First-principles data

- Ba5 N6 Sr1 Ta2 [Amm2]: SG4 (remark: doubtful: it includes the strain energy of another functional's geometry) energy of mixing ΔE$_{mix}$ (reference states: Sr$_3$TaN$_3$ and Ba$_3$TaN$_3$, both in space group Cmcm) 11.31 meV atom⁻¹
- Ba1 N3 Sr2 Ta1 [Amm2]: SG4 (remark: doubtful: it includes the strain energy of another functional's geometry) energy of mixing ΔE$_{mix}$ (reference states: Sr$_3$TaN$_3$ and Ba$_3$TaN$_3$, both in space group Cmcm) 18.58 meV atom⁻¹